crystal, space group, case, theory, remark, result
oxygen vacancy (V_O) in the vicinity of the Al₂O₃/GaN(0001) interface, -, "a-Al₂O₃/GaN(0001) Ga-face, interface 1, 4.8 Å into the a-Al₂O₃, site bonded to 3 Al, EF = E_VBM(GaN), O₂ molecule reference", DFT-r2SCAN, one site in one model; a lower structure may be missing; not checked against measurements, E_f (q = +2) 3.41 eV
reaction 2 Ta(CH3)3Cl2(g) + 26/7 [AlH(CH3)2]2(g) → Ta2Al(s) + 17/7 Al(CH3)3(g) + 43/14 Al(CH3)2Cl(g) + 13/14 AlH(CH3)Cl(g) + 13/2 CH4(g), -, -, CCSD(T) with measured sublimation enthalpies and rev-vdW-DF2's formation energy of the solid, -, reaction enthalpy at 298 K -5.06 eV
2H-tungsten diselenide, -, Al interstitial defect (Alᵢ), DFT-HSE06, a lower state may be missing; this method missed its lab check, (2+/1+) level relative to the valence band maximum 0.32 eV; (2+/1+) level's depth below the conduction band minimum 1.19 eV
a-In–Ga–Zn–O with cation ratio In:Ga:Zn = 2:1:1, -, "H atom (neighbours Zn at 1.62 Å (which has 3 O), Ga at 1.83 Å (4 O); nearest O at 2.45 and 2.65 Å) at interstitial H (charge -1; as H on metal; nearest metals Zn at 1.6 Å, Ga at 1.8 Å, In at 3.0 Å, In at 3.2 Å and Zn at 3.3 Å)", HSE06 on r²SCAN geometries, "such values missed their lab check, which had only other elements; a learned potential made the glass; usually not the lowest form at this charge", NQCC C_Q for ²H 0.081 MHz; asymmetry parameter η of the electric field gradient tensor 0.03
Mo5 adsorbed on single-layer 1T-SnS₂, -, unreacted with the surface, r²SCAN+rVV10, "this method missed its lab check; a much lower form may have been missed; a larger cell may hold a lower, longer shape; rests on an intact structure that is metastable against reacting with the surface; the flat form isn't level", energy of the heaped or upright form less the flat-lying form -0.95 eV
the aqueous cleavage of the Si-F bond of Si(OSiH3)(OH)2-F (a cluster model of fluorinated SiO2) by acid hydrolysis with H3O⁺, -, "3 further explicit waters, etchant at 1 mol/L, associative path", ωB97M-V/SMD//B3LYP-D4, "this method missed its lab check; the change with temperature is unreliable; probably too high, as the hydronium must stay beside the bond", Gibbs energy of activation at 80 °C taken as the largest increase from the reactants or any preceding minimum 113.2 kJ/mol; lg(k/s⁻¹) per bond from Eyring theory at 80 °C and c(etchant) = 1 mol/L -3.9; Gibbs energy of activation at 160 °C taken as the largest increase from the reactants or any preceding minimum 130.3 kJ/mol; lg(k/s⁻¹) per bond from Eyring theory at 160 °C and c(etchant) = 1 mol/L -2.8
isolated neutral Be–I atom pair, -, "lowest state found, E(AB) − E(A) − E(B)", scalar-relativistic r²SCAN, not checked against measurements; the basis may hold a barely bound electron too tightly, interaction energy at a separation of 0.3 Å 1739.7 eV
N(CH3)2 adsorbed on Si-terminated Mo5Si3(110), -, -, optB88-vdW//rev-vdW-DF2, the same calculation in rev-vdW-DF2 missed its lab check, "energy of formation from CH₄(g), NH₃(g) and H₂(g) 0.48 eV"
diamond cubic silicon, Fd-3m, "pair made of a C interstitial defect and a H interstitial defect (Cᵢ–Hᵢ), N↑ − N↓ equivalent to 1 μB at q = 0 and 0 μB at q = -1", DD-r²SCAN, -, "generalized coordinate change ΔQ, charge states 0/-1 2.42 amu^½ Å; largest atom displacement on changing charge state, 0/-1 0.32 Å"
Co_5 cluster adsorbed on Mo(110), -, lowest-energy 3D or upright configuration, r²SCAN+rVV10, -, "shortest intracluster Co–Co distance 2.30 Å; distance to the nearest surface Mo atom 2.40 Å; net Bader charge of the cluster -0.82 e; μ_spin(cluster), Hirshfeld 9.2 μ_B; cluster–substrate binding energy excluding the relaxation of the detached cluster (positive = bound) 11.96 eV"
"wz-Al₀.₇₅Sc₀.₂₅N with Si and compensating vacancies on 6.25% and 2.08% of the cation lattice sites, respectively", -, "unstressed, one Al₃₂Sc₁₂Si₃N₄₈ SQS, +P to −P along the lowest unconstrained path located, 48 f.u. switched", r²SCAN+rVV10, -, average volume per cation in the transition-state structure 22.39 Å³; c/a ratio at the saddle point 1.519; calculated energy band gap (at the transition state) 3.03 eV
tetragonal polymorph of Hf₀.₅Zr₀.₅O₂ (P42/nmc) with 12.5% of its cation sites taken by La and 6.25% by W, -, "0 GPa, Hf₁₃Zr₁₃La₄W₂O₆₄ quasirandom supercell, single configuration", r²SCAN+rVV10, "not checked against measurements; the tetragonal cell is distorted, and is tetragonal only on average", ε∞ (mean) 4.88